DFT results

| crystal | system | method | remark | initial-state Ga 1s core-level binding energy shift relative to the Ga average in the defect-free film [eV] | ΔE_B(Ga 1s, initial state) with respect to the same site in the defect-free cell [eV] |
|---|---|---|---|---|---|
| InGaZnO4 (amorphous) | Ga atom (bonded to 4 O; 3.62 Å from the defect) at an O vacancy (charge 0; the missing O was bonded to 2 In and 1 Zn; nearest metals In at 1.8 Å, In at 1.8 Å, Zn at 2.9 Å, Zn at 3.4 Å and Ga at 3.6 Å) | DFT (r2SCAN) | not checked against measurements; a learned potential made the glass; with the core hole its sign may differ | -0.05 | 0.03 |